Crystal  Symmetry  Theory  Remark  Result
CsRbPdCl6  F-43m  DFT-PBEsol  doubtful  relative permittivity εr (electronic contribution, averaged over directions) 3.644; n_avg (long-wavelength limit, mean over directions) 1.909
Cd₃S₂Se  I4̄m2  B3LYP  -  calculated largest energy gap near the Fermi level 2.061 eV; calculated HOMO-LUMO gap 2.061 eV